DFT results

| Crystal | Case | Method | Remark | ΔBE(Co 2p3/2) vs. the substrate peak [eV] | Co 2p3/2 BE shift from the substrate line (initial-state part only) [eV] | Co 2p3/2 XPS shift due to final-state effects, measured from the substrate's own peak [eV] |
|---|---|---|---|---|---|---|
| bare Co(0001) surface | surface Co atom (bonded to 9 Co, and to 2 C of the adsorbate; 0.3 Å above the adsorbate-free surface's top heavy atom) beside intact adsorbed CoCp(CO)2, coverage 1.19 per nm² | r2SCAN ΔSCF on r2SCAN+rVV10 geometries | its lab check passed, but had no case like this; about the mean of a spin-split line | -0.11 | -0.17 | 0.06 |